Al₁₀Fe₂₁Ta₉ (P4/mmm, #123) by r2SCAN -> formation enthalpy -0.25 eV atom⁻¹
K₃TeSe₂Cl (Amm2, #38) by r²SCAN+rVV10 -> formation enthalpy -1.30 eV atom⁻¹